Computed values

amorphous-phase InGaZnO4, O atom (bonded to 1 In, 1 Ga and 2 Zn; 3.27 Å from the defect) at interstitial H (charge -1; as H on metal; nearest metals In at 1.9 Å, In at 1.9 Å, Ga at 2.8 Å, Ga at 2.8 Å and Zn at 3.2 Å) by DFT-r2SCAN (remark: such values missed their lab check; a learned potential made the glass; usually not the lowest form at this charge; includes a lasting rearrangement of the glass) → quadrupole coupling C_Q of ¹⁷O 4.57 MHz, field-gradient asymmetry η 0.23
non-crystalline In–Ga–Zn oxide with [In]:[Ga]:[Zn] = 2:1:2, O atom (bonded to 3 In and 1 Ga; 2.69 Å from the defect) at an O vacancy (charge +2; the missing O was bonded to 2 In, 1 Ga and 1 Zn; nearest metals Ga at 2.1 Å, Zn at 2.4 Å, In at 2.4 Å, In at 2.6 Å and Ga at 3.2 Å) by LAK on r2SCAN geometries (remark: such values missed their lab check; a learned potential made the glass) → quadrupole coupling C_Q of ¹⁷O 1.71 MHz